## Zr<sub>4</sub>Ru [I4/m]
PBEsol results
elastic constant C33: 210.9 GPa
elastic constant C44: 49.17 GPa
Poisson's ratio (Hill average): 0.320
longitudinal speed of sound in a polycrystal: 4.877 km/s
transverse speed of sound in a polycrystal: 2.507 km/s
elastic Debye temperature: 308.3 K

## CrCo<sub>2</sub> [P6<sub>3</sub>/mmc]
HSE06 results
elastic constant C33: 539.0 GPa
elastic constant C44: 118.2 GPa
Poisson's ratio (Hill average): 0.378
longitudinal speed of sound in a polycrystal: 6.474 km/s
transverse speed of sound in a polycrystal: 2.870 km/s
elastic Debye temperature: 444.4 K

## Hf<sub>2</sub>Ta<sub>2</sub>Al<sub>3</sub> [P6/mmm]
PBEsol results
elastic constant C33: 242.5 GPa
elastic constant C44: 62.14 GPa
Poisson's ratio (Hill average): 0.261
longitudinal speed of sound in a polycrystal: 4.898 km/s
transverse speed of sound in a polycrystal: 2.787 km/s
elastic Debye temperature: 356.2 K

## Y3PdNiCuAl3 [P-6]
PBEsol results
elastic constant C33: 119.1 GPa
elastic constant C44: 55.50 GPa
Poisson's ratio (Hill average): 0.345
longitudinal speed of sound in a polycrystal: 4.974 km/s
transverse speed of sound in a polycrystal: 2.422 km/s
elastic Debye temperature: 306.1 K

## PbCdSe<sub>2</sub> [R-3m]
PBEsol results
elastic constant C33: 86.50 GPa
elastic constant C44: 30.15 GPa
Poisson's ratio (Hill average): 0.326
longitudinal speed of sound in a polycrystal: 3.486 km/s
transverse speed of sound in a polycrystal: 1.773 km/s
elastic Debye temperature: 201.7 K

## La4Ga2O [I4/mmm]
PBEsol results
elastic constant C33: 75.73 GPa
elastic constant C44: 9.06 GPa
Poisson's ratio (Hill average): 0.354
longitudinal speed of sound in a polycrystal: 3.705 km/s
transverse speed of sound in a polycrystal: 1.761 km/s
elastic Debye temperature: 197.9 K

## Sn2GeSi9 [P3m1]
PBEsol results
elastic constant C33: 175.3 GPa
elastic constant C44: 37.72 GPa
Poisson's ratio (Hill average): 0.267
Vickers hardness (empirical estimate): 6.514 GPa
longitudinal speed of sound in a polycrystal: 6.226 km/s
transverse speed of sound in a polycrystal: 3.513 km/s

## Lu<sub>2</sub>ScInO [P4/mmm]
PBEsol results
elastic constant C33: 163.9 GPa
elastic constant C44: 58.95 GPa
Poisson's ratio (Hill average): 0.268
longitudinal speed of sound in a polycrystal: 4.303 km/s
transverse speed of sound in a polycrystal: 2.424 km/s
elastic Debye temperature: 303.1 K

## YTiB4 [P6/mmm]
HSE12 results
elastic constant C33: 446.1 GPa
elastic constant C44: 226.1 GPa
Poisson's ratio (Hill average): 0.106
longitudinal speed of sound in a polycrystal: 10.30 km/s
transverse speed of sound in a polycrystal: 6.842 km/s
elastic Debye temperature: 1034 K

## SrAu<sub>2</sub>AgAl<sub>2</sub> [P-3m1]
PBEsol results
elastic constant C33: 89.17 GPa
elastic constant C44: 29.91 GPa
Drude plasma energy (mean over directions): 5.170 eV
Drude plasma energy (in the basal plane): 6.221 eV
Drude plasma energy (along c): 1.664 eV
resistivity times mean free path, ρλ (mean over directions): 16.92 10⁻¹⁶ Ω m²

## Zr<sub>3</sub>Ti<sub>3</sub>Ge<sub>2</sub>P [P-62m]
PBEsol results
elastic constant C33: 216.5 GPa
elastic constant C44: 111.1 GPa
Poisson's ratio (Hill average): 0.244
longitudinal speed of sound in a polycrystal: 6.522 km/s
transverse speed of sound in a polycrystal: 3.795 km/s
elastic Debye temperature: 486.9 K

## Ti<sub>4</sub>AlN<sub>2</sub>S [P-6m2]
PBEsol results
elastic constant C33: 328.2 GPa
elastic constant C44: 145.9 GPa
Poisson's ratio (Hill average): 0.218
longitudinal speed of sound in a polycrystal: 8.495 km/s
transverse speed of sound in a polycrystal: 5.101 km/s
elastic Debye temperature: 726.5 K

## Ti<sub>3</sub>HfCN<sub>3</sub> [P4mm]
PBEsol results
elastic constant C33: 564.0 GPa
elastic constant C44: 163.4 GPa
Poisson's ratio (Hill average): 0.217
longitudinal speed of sound in a polycrystal: 8.262 km/s
transverse speed of sound in a polycrystal: 4.965 km/s
elastic Debye temperature: 756.6 K

## Hf<sub>2</sub>CuAs<sub>4</sub> [P-4m2]
PBEsol results
elastic constant C33: 138.0 GPa
elastic constant C44: 68.51 GPa
Poisson's ratio (Hill average): 0.304
longitudinal speed of sound in a polycrystal: 4.503 km/s
transverse speed of sound in a polycrystal: 2.389 km/s
elastic Debye temperature: 304.8 K

## MnTlSn [I4mm]
r2SCAN results
remark: doubtful: it relaxed to a cell whose proportions differ from the given one's by over 8%
elastic constant C33: 34.47 GPa
elastic constant C44: -37.97 GPa
largest spin moment on one atom: 4.274 μB

## ZrTiPd [P4/nmm]
PBEsol results
elastic constant C33: 163.5 GPa
elastic constant C44: 72.23 GPa
Drude plasma energy (mean over directions): 4.024 eV
Drude plasma energy (in the basal plane): 4.307 eV
Drude plasma energy (along c): 3.387 eV
resistivity times mean free path, ρλ (mean over directions): 12.36 10⁻¹⁶ Ω m²